Calculated properties

formula	symmetry	system	method	heat of solution of Zn on Co's site [eV]	heat of solution of Zn on Co's site at saturation [eV]	change of volume by one atom of Zn on Co's site [Å³]
CoNb2N3	P-62m	dilute Zn solute	r²SCAN	0.34	0.72	1.6